DFT results

- CH₃CH₂I on the (111) surface of rhodium precovered with 5.0 iodine atoms per nm², slab cell with a surface area of 1.01 nm²: rev-vdW-DF2 (remark: this method missed its lab check on clean surfaces) binding energy to the surface (negative if bound) -0.56 eV, change in adsorption energy relative to the clean surface (positive = weaker binding) 0.77 eV
- N₂H₄ on Ru(0001) with 1.3 cod nm⁻² preadsorbed, 1.59 nm² cell, cod: 1,5-cyclooctadiene: RPBE//rev-vdW-DF2 (remark: the same calculation in rev-vdW-DF2 missed its lab check on clean surfaces) binding energy to the surface (negative if bound) -0.40 eV
- CH₂CHCH₂-precovered Ir(111) (2.9 CH₂CHCH₂ per nm²) with adsorbed O₃, slab cell with a surface area of 1.03 nm²: rev-vdW-DF2 (remark: this method missed its lab check on clean surfaces; an adsorbed state may be short-lived; it may split as it lands) binding energy to the surface (negative if bound) -2.97 eV